Compound & Space group & Functional & θ$_D$ from elastic constants [K] \\
\hline
Ca2Co2Ge2C & C2/m & DFT (PBEsol) & 413.7 \\